Computed values

crystal; method; work of separation [J/m^2]; shortest interfacial contact distance [Å]; interfacial dipole energy [eV]
P42/nmc HfO2(100) on F-43m ScPtSb(110); r2SCAN+rVV10; 1.72; 2.14; -1.96